Computed values

Calculations on Si on Al's site in Ba3Al3As5 in R-3c (site 36f at 0.03 0.48 0.05, in the growth that favours it most) with r2SCAN+rVV10 with HSE06 band edges yield a ΔE_f(q = +1) with the Fermi energy at the VBM of -0.33 eV and a ΔE_f(q = -1) with the Fermi energy at the VBM of 2.47 eV.
Calculations on a Tl antisite on the S site (Tl_S) in LiTlS in P4/nmm with r2SCAN+rVV10 with HSE06 band edges (remark: further charges may be stable) yield a triple donor level (3+/2+) above E_v of 0.93 eV, a triple donor level (3+/2+) below E_c of 0.58 eV, a double donor level (2+/+) above E_v of 1.14 eV, a double donor level (2+/+) below E_c of 0.36 eV, a transition level (+/-) above E_v of 1.50 eV and a transition level (+/-) below E_c of 0.01 eV.
With r2SCAN+rVV10, we obtain for the (021) surface of CsLuCdTe3 in Cmcm (ending in half a plane of Lu over Te) a change in distance of the outermost Lu atoms from the slab midplane on relaxation of -0.68 angstrom.
Calculations on the (110) face of BaNiF₄ (barium nickel fluoride) in Cmc2₁ (F-terminated, with Ba beneath) with r2SCAN+U yield a local magnetic moment of the topmost Ni atoms of 1.70 μB.